First-principles data

rev-vdW-DF2 gives the CH2CCHCCH* + O* → CHCCHCCH* + OH* step on the (321) surface of Mo a C-H bond length in the transition state (breaking bond) of 1.46 Å, a H–O distance in the transition state, forming bond of 1.23 Å, a ν_imag of the transition state (magnitude, slab frozen) of 1468 1/cm, a q_Bader(ads) at the TS of -2.83 e and a ΔE_ZPE‡ for the forward reaction of -0.12 eV. rev-vdW-DF2 gives the CCHCHCHCHC* + O* → CCHCHCCHC* + OH* step on the (10-11) surface of Ru a C-H bond length in the transition state (breaking bond) of 1.42 Å, a H–O distance in the transition state, forming bond of 1.32 Å, a ν_imag of the transition state (magnitude, slab frozen) of 1528 1/cm, a q_Bader(ads) at the TS of -2.03 e and a ΔE_ZPE‡ for the forward reaction of -0.12 eV.